First-principles data

- adsorbate-free Pt (111) facet, surface Pt atom (bonded to H and 9 Pt; 0.1 Å above the adsorbate-free surface's top heavy atom; one of 3 alike) beside the adsorbed product of the step H2O → OH* + H* (H2O dissociates at a bond to H), surface concentration Γ = 0.94 nm⁻²: r2SCAN ΔSCF on r2SCAN+rVV10 geometries (remark: the program warned about the relaxation's electronic state; the product may have lower forms) Pt 4f7/2 binding energy (referenced to the Fermi level, calibrated to one measured line) 70.87 eV, Pt 4f7/2 binding energy shift relative to the substrate peak -0.20 eV, Pt 4f7/2 core-level shift excluding final-state screening, relative to the same line of the substrate -0.41 eV, Pt 4f7/2 XPS shift due to final-state effects, measured from the substrate's own peak 0.21 eV
- clean NiSi(010) (Pnma setting, b the shortest axis), Pt atom (in C2H6Pt; bonded to 2 C, and to 2 Si and 2 Ni of the surface) of reacted Pt(MeCp)Me3 (split into C2H6Pt (on Ni and Si), C6H7 (on Ni and Si) and CH3 (on Si)), surface concentration Γ = 0.89 nm⁻²: RPBE ΔSCF on r2SCAN+rVV10 geometries (remark: its lab check passed, but had no case like this; the thin slab distorts; the surface is metastable, as it has a lower form; its calibration, in a metal, may not carry over; other products may be lower; less sure for a transition metal in a compound) Pt 4f7/2 binding energy (referenced to the Fermi level, calibrated to one measured line) 72.05 eV